DFT results

an O vacancy in amorphous In-Ga-Zn oxide (In:Ga:Zn = 2:1:3), Fermi level at the conduction band minimum, against ½O2 / DD-PBE0 (remark: a learned potential made the glass; not checked against measurements) / standard deviation of the defect formation energy across sites (q = +2) 0.77 eV
oxygen interstitial defect in a-In-Ga-O, In/Ga = 1/1, E_F = E_CBM, μ = ½E(O2) / DD-PBE0 (remark: a learned potential made the glass; not checked against measurements, and a related check on crystals missed) / standard deviation of the defect formation energy across sites (q = -2) 0.37 eV
an O vacancy holding one H in amorphous In-W-Zn oxide (In:W:Zn = 3:1:2), Fermi level at the conduction band minimum, against ½O2 and ½H2 / DFT-HSE06 (remark: a learned potential made the glass; not checked against measurements; single trapped electrons weren't searched, and may be lower in hybrids; at some sites another trap is over 1 eV lower) / standard deviation of the defect formation energy across sites (q = -1) 0.69 eV
Cl_O defect in a-Ga-Zn-O (Ga/Zn = 1/2), E_F at the CBM, chemical potentials referenced to ½Cl2 and ½O2 / HSE06 (relaxed in HSE06) (remark: a learned potential made the glass; not checked against measurements; some of its traps are shallow in r2SCAN, and may ionise in a larger cell) / standard deviation of the defect formation energy across sites (q = -1) 0.58 eV
one H sitting in an O vacancy of amorphous In-Al oxide having In:Al = 2:1, E_F at the CBM, chemical potentials referenced to ½O2 and ½H2 / HSE06 (relaxed in HSE06) (remark: a learned potential made the glass; not checked against measurements) / standard deviation of the defect formation energy across sites (q = +1) 0.17 eV